First-principles data

r2SCAN+rVV10 gives KNa2SbBr6 [R3, rhombohedral] a field gradient Vzz (K) of 0.54 ×10²¹ V/m², a field gradient's asymmetry (K) of 0.00, a quadrupole coupling size (K) of 0.789 MHz, a highest NQR line (K) of 0.394 MHz, a field gradient Vzz (Sb) of -1.32 ×10²¹ V/m² and a field gradient's asymmetry (Sb) of 0.00.

HSE06 gives SrCdP2O7 [P21/c, monoclinic] a calculated band gap of 5.7 eV.

r²SCAN gives La6AgAu [I4/mmm, tetragonal] a nearest neighbours (La–Ag) of 3.28 Å, a nearest neighbours (La–Au) of 3.28 Å and a nearest neighbours (La–La) of 3.71 Å.

r²SCAN predicts that Nb5Rh4Au [P4/mmm, tetragonal] has an energy of formation of -0.4 eV per atom.

r2SCAN+rVV10 gives C18H12Lu2O14 [P-1, triclinic] an electron mass (at 17° from the normal to the bc plane) of 2.5 m_e, an electron mass (at 14° from c) of 3.7 m_e and an electron mass (at 18° from the normal to the ac plane) of 6.3 m_e.

r²SCAN predicts that Sc2NiIn2Sn4 [Cmmm, orthorhombic] has a unscreened plasma energy of free electrons of 4.64 eV, a least unscreened plasma energy over polarisations of 3.20 eV, a lowest plasmon of 13.66 eV, a plasmonic quality −ε1/ε2 at 633 nm of 0.08, a sunlight absorbed by an opaque piece of 37 % and a daylight through a 10 nm film of 20 %.

r2SCAN+U+rVV10 gives Cs3NaCr2Br9 [P-3m1, trigonal] a net moment of 0.5 μB per atom.

r²SCAN gives Y2Cu4SnGe3 [P-4m2] a mean Bader charge (Y) of 1.73 e, a mean Bader charge (Cu) of -0.36 e, a mean Bader charge (Sn) of -0.01 e and a mean Bader charge (Ge) of -0.67 e.

r²SCAN gives Ba3MgZn2 [P4/mmm, tetragonal] a mean Bader charge (Ba) of 0.99 e, a mean Bader charge (Mg) of -0.75 e and a mean Bader charge (Zn) of -1.11 e.

r²SCAN predicts that YInO3 [P63/mmc, hexagonal] has an electron density of states mass of 0.36 m_e, an effective density of conduction states at 300 K of 5.4e+18 per cm³, a distance to the next conduction band of 0.90 eV, a hole mass of 2.6 m_e, a hole density of states mass of 9.7 m_e and an effective density of valence states at 300 K of 7.6e+20 per cm³.

r²SCAN predicts that Na2ZnSi2O6 [C2/c, monoclinic] has an elastic constant (C44) of 24.5 GPa, an elastic constant (C55) of 48.8 GPa, an elastic constant (C66) of 37.4 GPa, an elastic constant (C15) of 13.1 GPa, an elastic constant (C25) of 22.0 GPa and an elastic constant (C35) of 7.0 GPa.

r²SCAN predicts that CuAgZnGa [P4mm, tetragonal] has an electrons per atom (filled shells, Ga 4s) of 1.2, a band centre from the Fermi level (filled shells, Ga 4s) of -6.88 eV, an electrons per atom (filled shells, Ga 4p) of 2.6 and a band centre from the Fermi level (filled shells, Ga 4p) of -4.28 eV.

r2SCAN+rVV10 gives NaC3H2O3N3·H2O [P-1, triclinic] a nearest neighbours (O–H) of 0.98 Å, a nearest neighbours (N–H) of 1.03 Å, a nearest neighbours (C–O) of 1.24 Å, a nearest neighbours (C–N) of 1.34 Å and a nearest neighbours (Na–O) of 2.30 Å.

r²SCAN predicts that 193Ir Mössbauer spectroscopy of CaIrB [Cmce, orthorhombic] has an isomer shift against Ir metal (Ir) of 1.93 mm/s.

r²SCAN predicts that Ba2Pd3P [Pmm2] has a shear modulus of 21.2 GPa, a Young's modulus of 57.2 GPa, a Poisson ratio of 0.35, a density of 6.83 g/cm³, a hydrostatic bulk modulus of 61.3 GPa and a universal anisotropy index of 0.48.

r²SCAN predicts that Sc2IrGe2 [P4/mbm, tetragonal] has a volume of 17 Å³ per atom.

r2SCAN+rVV10 predicts that K2TlTe2 [Ibam, orthorhombic] has an energy of formation of -0.8 eV per atom.

r2SCAN+U predicts that ZnMnF5 [P21/c, monoclinic] has a nearest neighbours (Mn–F) of 1.81 Å and a nearest neighbours (Zn–F) of 1.97 Å.

HSE06 gives CoV2S6 [C2/m, monoclinic] a calculated band gap of 0.0 eV.

r2SCAN+rVV10 shifted to the HSE06 gap gives K3CeDy3Se8 [R-3m, rhombohedral] a refractive index at long wavelengths of 2.30, an electronic permittivity of 5.28, a refractive index at 589 nm of 2.54, a birefringence at long wavelengths of 0.216, a birefringence at 589 nm of 0.386 and an onset of direct absorption at 1 per μm of 2.39 eV.

r2SCAN+rVV10 predicts that BiMn4Se8 [R-3m, rhombohedral] has a plasma frequency of 1.97 eV, a rms Fermi velocity of 3.39 ×10⁵ m/s, a resistivity times mean free path of 46.1 ×10⁻¹⁶ Ω m², a lowest plasma frequency of 1.72 eV, a highest plasma frequency of 2.08 eV and a resistivity times mean free path along best axis of 40.8 ×10⁻¹⁶ Ω m².

r²SCAN predicts that K2OsO4 [C2/m, monoclinic] has an electrons per atom (filled shells, K 3p) of 6.0, a band centre from the valence band top (filled shells, K 3p) of -13.90 eV, an electrons per atom (filled shells, Os 5d) of 5.1, a band centre from the valence band top (filled shells, Os 5d) of -6.20 eV, an electrons per atom (filled shells, O 2p) of 4.9 and a band centre from the valence band top (filled shells, O 2p) of -4.66 eV.

r2SCAN+SOC predicts that KSrYCl6 [P-31c] has a valence spin splitting of 0.00 meV, a valence spin splitting coefficient α of 0.00 eV Å, a conduction spin splitting of 0.00 meV and a conduction spin splitting coefficient α of 0.00 eV Å.

HSE06 gives Mn2ZrF8·6H2O [C2/c, monoclinic] a sizes of the largest moments within atomic spheres (Mn) of 4.26 μB.

r2SCAN+rVV10 predicts that Rb2NpTaS6 [R-3m, rhombohedral] has an electrons per atom (filled shells, S 3p) of 4.5 and a band centre from the valence band top (filled shells, S 3p) of -2.37 eV.

r2SCAN+rVV10 predicts that K3Pu2ZrS6 [C2/m, monoclinic] has an energy of formation of -1.9 eV per atom.

r2SCAN+U predicts that MnAlPaO5 [C2/c, monoclinic] has a volume of 11 Å³ per atom.

r²SCAN gives Zr3NiGe2 [Pnma, orthorhombic] a field gradient Vzz (Ni) of 1.79 ×10²¹ V/m², a field gradient's asymmetry (Ni) of 0.13, a quadrupole coupling size (Ni) of 7.02 MHz and a highest NQR line (Ni) of 3.52 MHz.

r²SCAN gives L12 LaPd3 [Pm-3m, cubic] a mean Bader charge (La) of 1.47 e and a mean Bader charge (Pd) of -0.49 e.

r²SCAN gives TiNbCAs [P-6m2] a states at the Fermi level of 0.24 per eV per atom.

r²SCAN predicts that Sc3Rh2 [P4/mmm, tetragonal] has a colour CIELAB (L*) of 73, a colour CIELAB (a*) of 4, a colour CIELAB (b*) of 14 and a colour CIELAB (C*) of 15.

r²SCAN gives Ba2MgIn4Sn3 [P-4m2] an energy of formation of -0.4 eV per atom.